First-principles data

r2SCAN run on RbCON4H [P-1] finished: average electron effective mass = 4.00 m_e
r2SCAN+U+rVV10 run on K6V3Cl14 [P3] finished: computed smallest direct band-gap energy Eg,dir = 0.22 eV
r2SCAN+rVV10 run on Cs2IrCl4F2 [C2/m] finished: ΔE_hull = 40 meV/atom, atomisation energy per atom = 3.62 eV/atom, theoretical density = 4.59 g/cm3, heat of formation with spin-orbit effects included = -1.839 eV/atom
r2SCAN+rVV10 run on C7H6ClNO [P21/c] finished: electron density-of-states effective mass = 12 m_e, effective density of states in the conduction band at 300 K = 1e+21 cm⁻³, energy distance from the lowest conduction band to the next = 0.00 eV, hole effective mass = 7.4 m_e, hole DOS mass mdh = 7.0 m_e, effective density of states in the valence band at 300 K = 4.6e+20 cm⁻³
r2SCAN run on HfIr2Si2 [P4/nmm] finished: N(EF) including spin-orbit coupling = 0.45 per eV per atom, E_coh with spin-orbit coupling = 6.53 eV/atom
r2SCAN run on Hg2P3Cl [C2/c] finished: effective hole mass along a direction tilted 20° from the normal to the a–b plane = 0.45 m_e, hole effective mass along b = 0.69 m_e, effective mass of holes in a direction inclined at 20° to [10−1] = 0.89 m_e
r2SCAN+rVV10 run on BaAl2Sb2 [R-3m] finished: ε2^inter(0.5 eV) = 0.00, ε2^inter(0.75 eV) = 0.09, ε2^inter(1 eV) = 0.59, ε2^inter(1.25 eV) = 1.8, ε2^inter(1.5 eV) = 5.6, ε2^inter(2 eV) = 7.9
r2SCAN run on Ca2Sc4Bi3O2 [I4/mmm] finished: R(450 nm) = 36 %, R(550 nm) = 30 %, R(633 nm) = 27 %, R(650 nm) = 26 %
r2SCAN + spin-orbit coupling run on AgNiSe2 [R-3m] finished: orbital magnetic moment of nickel with spins along c = 0.049 μB, μ_orb of Ni (spins ∥ a) = 0.054 μB
r2SCAN run on Sr2AuGa3Ge4 [P-4m2] finished: average partial charge on strontium by Bader partitioning = 1.43 e, average partial charge on gold by Bader partitioning = -0.86 e, average partial charge on gallium by Bader partitioning = 0.02 e, average partial charge on germanium by Bader partitioning = -0.51 e
r2SCAN+rVV10 run on La3AgO [Cmcm] finished: O 2p electron count per atom (filled states) = 4.7, DOS-weighted average of E − EF over occupied O 2p states = -5.02 eV
r2SCAN run on Y3Ga5HfO14 [P321] finished: r2SCAN band gap before spin-orbit correction = 4.45 eV
r2SCAN+rVV10 run on Ca2IBr3 [R-3m] finished: E(VB) − E(VB−1) = 0.14 eV
r2SCAN run on CaGaGe [P63/mmc] finished: plasma frequency = 2.28 eV, root mean square (RMS) electron velocity on the Fermi surface = 4.19 ×10⁵ m/s, ρ·λ = 45.1 ×10⁻¹⁶ Ω m², ħω_p,min = 1.82 eV, largest intraband plasma frequency = 2.99 eV, product of resistivity and electron mean free path along the most favourable axis = 28.2 ×10⁻¹⁶ Ω m²
r2SCAN run on Fe3Co [Imma] finished: volume per atom = 11.5 Å3/atom
r2SCAN run on V2MnB2 [Immm] finished: density of states at the Fermi energy = 0.51 per eV per atom
r2SCAN+U run on SnV2(P2O7)2 [P1] finished: asymptotic Curie temperature = 6.5 K
r2SCAN run on Sr2MgPt2In3 [Cm] finished: CIE 1976 lightness = 75, CIE a* = 2, CIELAB b* = -3, metric chroma C*ab = 3
r2SCAN run on Sc8PdAu2 [C2/m] finished: 11 component of the elastic stiffness tensor in Voigt notation = 126 GPa, 12 component of the elastic stiffness tensor in Voigt notation = 50.9 GPa, 13 component of the elastic stiffness tensor in Voigt notation = 57.3 GPa, 22 component of the elastic stiffness tensor in Voigt notation = 139 GPa, 23 component of the elastic stiffness tensor in Voigt notation = 61.2 GPa, 33 component of the elastic stiffness tensor in Voigt notation = 130 GPa
r2SCAN run on Ti5NbBi2 [I4/mmm] finished: density of states at the Fermi energy = 0.88 per eV per atom
r2SCAN+rVV10 run on CaAu2SnS4 [I222] finished: computed electronic band gap = 1.38 eV
r2SCAN run on Li4CuZnGa2 [P-4m2] finished: ε2^inter(0.5 eV) = 60, ε2^inter(0.75 eV) = 27, ε2^inter(1 eV) = 11, ε2^inter(1.25 eV) = 6.3, ε2^inter(1.5 eV) = 3.5, ε2^inter(2 eV) = 1.5
r2SCAN run on Ag4GaSn [Imma] finished: CIE 1976 lightness = 84, CIE a* = 2, CIELAB b* = -3, metric chroma C*ab = 4
r2SCAN run on MgHfN2 [I41/amd] finished: B/G = 1.30, compressional wave velocity = 6.96 km s⁻¹, shear wave velocity = 4.29 km s⁻¹, mean sound speed = 4.73 km s⁻¹, θD = 630 K, κL,min = 1.7 W m⁻¹ K⁻¹